With LDA (VWN), we obtain for L12 PdAu3 (Pm-3m) (remark: doubtful) a density of states within about 0.2 eV of the Fermi energy of 0.344 states/eV per atom.
With r2SCAN, we obtain for Ag3Au2InSn2 (Pm) (-1.6% uniaxial strain along [001]) a cell length a of 5.672 Å, a unit cell dimension b of 4.221 Å, a c of 7.004 Å, a crystallographic density Dx of 10.74 g/cm³, an avg. NN distance rNN of 2.829 Å and a distance from silver to the closest atom in its first coordination shell of 2.815 Å.
With HSE06@PBE, we obtain for BBe2F2NaO3 (R32, no. 155) a calculated energy band gap of 7.39 eV.
Calculations on Cl6NbZr (Fm-3m, no. 225) with PBE (remark: doubtful: it includes the strain energy of another functional's geometry) yield a formation enthalpy of -1.36 eV per atom.
Calculations on NaRbNbSe2 (P3m1) with PET-OMat-S (machine-learned potential) (remark: without LO-TO splitting) yield a highest Γ-point phonon frequency of 242 cm⁻¹.
Calculations on MoS2Se2W (P-6m2, no. 187) (+1.5% (0001) biaxial strain) with PBE+D3(BJ) (remark: without LO-TO splitting) yield a highest Γ-point phonon frequency of 447 cm⁻¹.
With PBEsol, we obtain for Ga2O6ScY (P-3m1, no. 164) a mh* (harmonic average over directions) of 1.141 m_0.
Calculations on 1T-HfSe2 (P-3m1) with PBE+D3(BJ) yield a cell length a of 3.716 Å, a c of 6.075 Å, a crystallographic density Dx of 7.691 g/cm³ and an avg. NN distance rNN of 2.669 Å. When it is measured, a = 3.745, c = 6.16 Å (hexagonal) and the density is 7.46 g/cm³.
With revPBE, we obtain for InSc3N4 (P-6m2) a calculated energy band gap of 1.39 eV.
With MACE-MPA-0 (machine-learned potential), we obtain for Pb2HfTiO6 (I4/m) a lowest optical phonon frequency at Γ (imaginary shown as negative) of -74.62 cm⁻¹.
Calculations on CrB-type GeY (Cmcm, no. 63) with PET-OMat-S (machine-learned potential) yield a lowest optical phonon frequency at Γ (imaginary shown as negative) of 99.30 cm⁻¹.
With PBEsol, we obtain for SiSn3 (P-4m2, no. 115) a V/N of 30.7 Å^3/atom.
Calculations on Al3O6Sc (R3, no. 146) (+2.4% [0001] uniaxial strain) with PBEsol yield an average transverse strain of -0.457 %.
Calculations on OZn (P4/mmm, no. 123) (+2.4% (001) biaxial strain) with rVV10 yield a strain energy of 23.00 meV per atom and a mean biaxial stress (tension positive) of 9.977 GPa.
With TPSS, we obtain for CdZn3S4 (P3m1) (+1% biaxial strain in the (0001) plane) a mh* (harmonic average over directions) of 0.512 m_0.
Calculations on scheelite LaNbO4 (-0.75% (001) biaxial strain) with PBE yield a strain energy of 1.310 meV per atom and a mean biaxial stress (tension positive) of -1.750 GPa.